Calculated properties

DFT-r2SCAN run on an O vacancy with added NH near the interface of orthorhombic HfO2(100) on amorphous SiO2, 0.3 Å into the orthorhombic HfO2 from interface 1 (remark: one site in one model; shallow levels aren't counted; the passivant doesn't stay bonded at the defect; includes a wider rearrangement of the stack; a more oxidized form may be more stable; its depth differs with its charge) finished: thermodynamically stable charge state at E_F = E_VBM of orthorhombic HfO2 = 4 e, thermodynamically stable charge state at E_F = E_CBM of orthorhombic HfO2 = 0.00 e